DFT results

We ran r²SCAN+U on Cr2ZrTaO8 (Cmmm) and found that its 3d orbital population per Cr atom (occupied states) is 4.0, its barycentre of the filled part of the Cr 3d band referenced to the Fermi energy is -2.69 eV, its 4d orbital population per Zr atom (occupied states) is 1.7, its barycentre of the filled part of the Zr 4d band referenced to the Fermi energy is -4.32 eV, its 5d orbital population per Ta atom (occupied states) is 2.3 and its barycentre of the filled part of the Ta 5d band referenced to the Fermi energy is -4.77 eV.
We ran r2SCAN on Sc3TiCo2 (Cmcm) and found that its 3d orbital population per Sc atom (occupied states) is 1.9, its barycentre of the filled part of the Sc 3d band referenced to the Fermi energy is -1.56 eV, its 3d orbital population per Ti atom (occupied states) is 2.9, its barycentre of the filled part of the Ti 3d band referenced to the Fermi energy is -1.63 eV, its 3d orbital population per Co atom (occupied states) is 8.0 and its barycentre of the filled part of the Co 3d band referenced to the Fermi energy is -1.87 eV.
We ran r2SCAN on GaCuPdMg3Y3 (P-6, hexagonal) and found that its 4s orbital population per Ga atom (occupied states) is 1.3, its barycentre of the filled part of the Ga 4s band referenced to the Fermi energy is -6.25 eV, its 4p orbital population per Ga atom (occupied states) is 2.9 and its barycentre of the filled part of the Ga 4p band referenced to the Fermi energy is -1.68 eV.
When Ag6InGa5 intermetallic (C2/m, monoclinic) is calculated with r2SCAN, the 4s orbital population per Ga atom (occupied states) is 1.3, the barycentre of the filled part of the Ga 4s band referenced to the Fermi energy is -5.97 eV, the 4p orbital population per Ga atom (occupied states) is 2.2 and the barycentre of the filled part of the Ga 4p band referenced to the Fermi energy is -3.78 eV.
When SrPdSnSi2 (I4mm) is calculated with r2SCAN, the 3p orbital population per Si atom (occupied states) is 2.9 and the barycentre of the filled part of the Si 3p band referenced to the Fermi energy is -3.34 eV.
We ran r2SCAN on the thorium nickel arsenide ThNiAs (I41md, tetragonal) and found that its 4s orbital population per As atom (occupied states) is 1.4, its barycentre of the filled part of the As 4s band referenced to the Fermi energy is -11.76 eV, its 4p orbital population per As atom (occupied states) is 3.7 and its barycentre of the filled part of the As 4p band referenced to the Fermi energy is -4.00 eV.
We ran r²SCAN+rVV10 on the rubidium protactinium plutonium selenide Rb3PaPu2Se6 (C2/m, monoclinic) and found that its 5f orbital population per Pu atom (occupied states) is 5.5, its barycentre of the filled part of the Pu 5f band referenced to the Fermi energy is -0.90 eV, its 4p orbital population per Se atom (occupied states) is 4.7 and its barycentre of the filled part of the Se 4p band referenced to the Fermi energy is -3.57 eV.
We ran r2SCAN on YV2Co2 intermetallic (I4/mmm, tetragonal) and found that its 4d orbital population per Y atom (occupied states) is 2.2, its barycentre of the filled part of the Y 4d band referenced to the Fermi energy is -2.29 eV, its 3d orbital population per V atom (occupied states) is 4.0, its barycentre of the filled part of the V 3d band referenced to the Fermi energy is -2.14 eV, its 3d orbital population per Co atom (occupied states) is 7.9 and its barycentre of the filled part of the Co 3d band referenced to the Fermi energy is -2.46 eV.
When Fe4Ba2AsP3 (Amm2, orthorhombic) is calculated with r2SCAN, the 5p orbital population per Ba atom (occupied states) is 6.0, the barycentre of the filled part of the Ba 5p band referenced to the Fermi energy is -13.98 eV, the 3d orbital population per Fe atom (occupied states) is 6.7, the barycentre of the filled part of the Fe 3d band referenced to the Fermi energy is -2.83 eV, the 4s orbital population per As atom (occupied states) is 1.7 and the barycentre of the filled part of the As 4s band referenced to the Fermi energy is -11.35 eV.
We ran r2SCAN on Ti6AgBi intermetallic (Amm2, orthorhombic) and found that its 6p orbital population per Bi atom (occupied states) is 3.8 and its barycentre of the filled part of the Bi 6p band referenced to the Fermi energy is -4.01 eV.
We ran r²SCAN+rVV10 on LiCa2PuTe4 (P2/m) and found that its 6d orbital population per Pu atom (occupied states) is 2.2, its 5f orbital population per Pu atom (occupied states) is 5.4, its occupied Pu 5f band center relative to the valence band maximum is -0.87 eV, its 5s orbital population per Te atom (occupied states) is 1.7, its occupied Te 5s band center relative to the valence band maximum is -10.42 eV and its 5p orbital population per Te atom (occupied states) is 5.0.
When SrLa11 (P6/mmm) is calculated with r2SCAN, the 5d orbital population per La atom (occupied states) is 2.3, the barycentre of the filled part of the La 5d band referenced to the Fermi energy is -0.84 eV, the 4f orbital population per La atom (occupied states) is 0.1 and the barycentre of the filled part of the La 4f band referenced to the Fermi energy is -0.55 eV.